At the hybrid DFT (HSE06) level, Sb replacing Se in tetragonal Al4C2SSe [I-4] (on 1 of 8 sublattice sites) shows a substitutional energy of 3.9 eV.